DFT results

m-ZrO₂, chromium substituting for zirconium, charge -1, spin 3/2, about C1 symmetry, nucleus: Zr with 7 O at 2.05 to 2.27 Å, 3.12 Å from the atom with the most spin
functional: HSE
remark: hardly checked against measurements for such a metal; the isotropic part lacks core polarization
b(⁹¹Zr) (axial hf coupling, A∥ = a + 2b): -0.39 MHz